Sr2IrPt3Sn4 in P-4m2 by r2SCAN -> ⟨q_Bader⟩(Sr) 1.44 e, ⟨q_Bader⟩(Ir) -1.01 e, ⟨q_Bader⟩(Pt) -1.32 e, ⟨q_Bader⟩(Sn) 0.52 e
KV4O8 in C2/m by r2SCAN+U -> ⟨q_Bader⟩(K) 0.88 e, ⟨q_Bader⟩(V) 2.16 e, ⟨q_Bader⟩(O) -1.19 e
Sr6Pd2In in Immm by r2SCAN -> ⟨q_Bader⟩(Sr) 1.09 e, ⟨q_Bader⟩(Pd) -1.91 e, ⟨q_Bader⟩(In) -2.26 e
RaYF5 in C2/c by r2SCAN -> ⟨q_Bader⟩(Ra) 1.78 e, ⟨q_Bader⟩(Y) 2.41 e, ⟨q_Bader⟩(F) -0.84 e
TlCu2F4 in C2/c by r2SCAN+U -> ⟨q_Bader⟩(Tl) 0.89 e, ⟨q_Bader⟩(Cu) 1.06 e, ⟨q_Bader⟩(F) -0.76 e
Ba3Ca2(PO4)3F in P63/m by r2SCAN -> ⟨q_Bader⟩(Ba) 1.67 e, ⟨q_Bader⟩(Ca) 1.68 e, ⟨q_Bader⟩(P) 3.86 e, ⟨q_Bader⟩(O) -1.59 e, ⟨q_Bader⟩(F) -0.85 e
Ba2OsN4 in P21/m by r2SCAN -> ⟨q_Bader⟩(Ba) 1.52 e, ⟨q_Bader⟩(Os) 1.94 e, ⟨q_Bader⟩(N) -1.25 e
Mg5TaPt6 in Cmmm by r2SCAN -> ⟨q_Bader⟩(Mg) 1.63 e, ⟨q_Bader⟩(Ta) 1.70 e, ⟨q_Bader⟩(Pt) -1.64 e
AcPaPt2Ge2 in P-3m1 by r2SCAN -> ⟨q_Bader⟩(Ac) 1.79 e, ⟨q_Bader⟩(Pa) 1.86 e, ⟨q_Bader⟩(Pt) -1.38 e, ⟨q_Bader⟩(Ge) -0.44 e
Mg8RhGe2 in C2/m by r2SCAN -> ⟨q_Bader⟩(Mg) 1.45 e, ⟨q_Bader⟩(Rh) -5.26 e, ⟨q_Bader⟩(Ge) -3.16 e
Sc2PdAgGa4 in Amm2 by r2SCAN -> ⟨q_Bader⟩(Sc) 1.55 e, ⟨q_Bader⟩(Pd) -1.18 e, ⟨q_Bader⟩(Ag) -0.93 e, ⟨q_Bader⟩(Ga) -0.25 e
V5Ru4Ir in P4/mmm by r2SCAN -> ⟨q_Bader⟩(V) 1.13 e, ⟨q_Bader⟩(Ru) -1.10 e, ⟨q_Bader⟩(Ir) -1.27 e
PdAg3 in Pmmn by r2SCAN -> ⟨q_Bader⟩(Pd) -0.21 e, ⟨q_Bader⟩(Ag) 0.07 e
Fe6O7F5 in P1 by r2SCAN+U -> ⟨q_Bader⟩(Fe) 1.99 e, ⟨q_Bader⟩(O) -1.15 e, ⟨q_Bader⟩(F) -0.78 e
Tl2MnU2Se6 in C2/m by r2SCAN+rVV10 -> ⟨q_Bader⟩(Tl) 0.59 e, ⟨q_Bader⟩(Mn) 1.20 e, ⟨q_Bader⟩(U) 1.93 e, ⟨q_Bader⟩(Se) -1.04 e
FeCo2 in P4/mmm by r2SCAN -> ⟨q_Bader⟩(Fe) 0.26 e, ⟨q_Bader⟩(Co) -0.13 e